Simulation summary

r²SCAN+rVV10 gives the etch step (*Ge)SiCl3 → *GeCl + SiCl2(g) (SiCl2 leaving) on H/Ge(111) at a coverage of one H on every top-layer Ge atom (1.25 nm² cell) a zero point correction to the reaction energy (separated products) of -0.06 eV.